## monoclinic InGaZnO4 [P2/m], Zn antisite on the Ga site adjacent to a Zn antisite on the Ga site, Ga and Zn ordered in rows, charge 0, spin 1, about C2h symmetry, nucleus: Zn with 5 O at 1.96 to 2.20 Å, 2.04 Å from the atom with the most spin, mean of 4 alike
r2SCAN on HSE06 geometries results
quadrupole coupling eQVzz/h of ⁶⁷Zn: 12.3 MHz
net spin on the atom (in its Voronoi cell): 0.009 electrons